| compound | symmetry | functional | formation energy by the RPA [eV per atom] | cohesive energy by the RPA [eV per atom] |
|---|---|---|---|---|
| BiSr2 | I4/mmm | the RPA on formation and cohesion (on r²SCAN's orbitals) | -0.91 | 2.77 |